Zr adatom on a free-standing 1H-MoTe₂ monolayer with a V_Te2 column vacancy (top and bottom Te of the same column missing) was studied in r2SCAN+rVV10 (remark: not checked against measurements; leaving the opening costs more; at its deepest site the atom has taken the place of one Mo, which it pushed off), where its through-sheet diffusion barrier from the deepest site equals 1.15 eV.